Simulation summary

Ba<sub>2</sub>Ga<sub>2</sub>O<sub>5</sub> (Pbca), (1 0 0) slab by r2SCAN -> ΔE<sub>ads</sub> of oxygen calculated with this attempt's density functional 2.76 eV